Simulation summary

- ZnNa₂O₂ in Pbcn, orthorhombic, metal: Na: r2SCAN reduction limit against Na 0.43 V, capacity for Na of the first step of reduction 47 mAh/g, oxidation limit against Na 1.91 V, capacity for Na of the first step of oxidation 93 mAh/g